First-principles data

Crystal, Space group, Case, Theory, Remark, Result, observed
BaMgPd2Al2, P-3m1, -, DFT-HSE06, -, bulk modulus B 59 GPa, -
InAlPSb, P3m1, -, PET-OMat-S (machine-learned potential), -, lowest zone-center optical phonon frequency (negative if imaginary) 47.91 1/cm; orientation-averaged phonon thermal conductivity at room temperature 23.21 W m-1 K-1; in-plane (⊥ c) lattice thermal conductivity at room temperature 24.01 W m-1 K-1; phonon thermal conductivity along the c-axis at room temperature 21.61 W m-1 K-1; directionally averaged lattice thermal conductivity at room temperature without isotope scattering 23.37 W m-1 K-1, -
Al4S2TeSe3, P1, -, DFT-r2SCAN, -, effective mass of electrons 0.39 mₑ, -
Ru2IrAg, Pmmm, -, optB88-vdW, -, enthalpy of formation 0.35 eV atom⁻¹, -
trifluoroarsine, Cmcm, -, r2SCANh, -, calculated band gap 4.96 eV, -
Ca3PN3, P4/mmm, -, HSEsol, -, cell volume per atom 15.0 Å^3/atom, -
Sr2SeI2, P-3m1, on the lattice of Sr2TeI2, HSE06+D3, -, calculated lowest direct band-gap energy E_dir 4.124 eV, -
MgZn2WO6, R3, -, DFT-PBEsol, -, θ_D from the mean sound velocity 494.9 K, -
HgBeZnTe3, P3m1, -, DFT (LDA), -, hole effective mass (harmonic mean over directions) 0.128 mₑ, -
ZrTe2S, P2_1/m, -, HSE06+D3(BJ), -, calculated band gap 0.00 eV, -
tetragonal molybdenum(IV) oxide, -, -, LDA+U, -, mean density of states in a window of roughly ±0.2 eV centred on E_F 0.911 states/eV per atom; spin polarization near the Fermi level 31.82 %; maximum site-projected spin moment 1.219 μ_B, -
Bi2OSe2, Cmc2_1, -, DFT-PBEsol, -, θ_D from the mean sound velocity 185.9 K, -
CaNbO3, I4/mcm, -, DFT-HSE06, -, calculated band gap 0.00 eV, -
Mg2Ta2O7, C2/m, -, mTASK, -, hole effective mass (harmonic mean over directions) 1.591 mₑ, -
Ag2GeSiS4, Fmm2, -, DFT (LDA), -, cell volume per atom 20.2 Å^3/atom, -
MnPtNi2, I-4m2, -, DFT-r2SCAN, -, density ρ 12.04 g/cm3; average distance from each atom to its closest neighbor 2.613 Å; average distance from Mn to its 12 nearest neighbors 2.617 Å, -
half-Heusler LiMgBi, -, -, GW (G0W0@PBE), -, calculated band gap 1.19 eV, band gap = 0.4 eV (antifluorite type)
V3Cu, Cmmm, -, RPA@r2SCAN, -, enthalpy of formation 0.03 eV atom⁻¹, -
HfVPtS6, P3m1, -, rVV10, -, lowest zone-center optical phonon frequency (negative if imaginary) -137.3 1/cm, -
MgAgAlTe3, Cm, -, vdW-DF, -, enthalpy of formation -0.57 eV atom⁻¹, -
Mg2NiAg, P4/mmm, -, DFT-r2SCAN, -, cell volume per atom 15.9 Å^3/atom, -
BaSrIr2Ge6, Amm2, -, MACE-MPA-0 (machine-learned potential), -, cell volume per atom 21.4 Å^3/atom, -
NbAl, P2_13, on the lattice of NbSn, DFT-r2SCAN, -, mean density of states in a window of roughly ±0.2 eV centred on E_F 0.949 states/eV per atom, -
TaNbV4, F-43m, -, DFT-r2SCAN, doubtful, electron-phonon coupling parameter 1.417; electronic mean free path at room temperature 1.445 nm, -
Li4OBrI, I4mm, -, HISS, -, calculated lowest direct band-gap energy E_dir 6.106 eV, -
ThOsH6, R-3m, -, PBEsol0, -, calculated band gap 3.91 eV, -
HfPd2Zn, P63/mmc, -, PET-MAD-S 1.6 (machine-learned potential), -, c44 39.89 GPa; Voigt-Reuss-Hill Poisson ratio ν_VRH 0.344; polycrystalline P-wave velocity 4.383 km/s; shear sound speed (polycrystalline) 2.136 km/s; θ_D from the mean sound velocity 280.5 K, -
Sc2ZrN3, Immm, -, DFT-PBEsol, -, mean density of states in a window of roughly ±0.2 eV centred on E_F 0.186 states/eV per atom; Hill-averaged shear modulus G_H 175.8 GPa; E_Hill 421.5 GPa; Voigt-Reuss-Hill Poisson ratio ν_VRH 0.199; polycrystalline P-wave velocity 9.264 km/s; shear sound speed (polycrystalline) 5.679 km/s, -
zinc telluride, P6_422, +2.4% biaxial strain in the (11-20) plane, DFT-PBEsol, -, lowest zone-center optical phonon frequency (negative if imaginary) 48.39 1/cm, -
Mn4Al4SiGe3, I4mm, -, DFT-HSE06, -, magnetic moment per atom 1.16 μB/atom, -
CaAg2Ga3, P6/mmm, -, DFT-PBEsol, -, calculated band gap 0.00 eV, -
Ni4TeS3, Pm, "+1.5% uniaxial strain along [100], other dimensions held", rVV10, without LO-TO splitting, maximum zone-center phonon frequency (no LO-TO splitting) 334 1/cm, -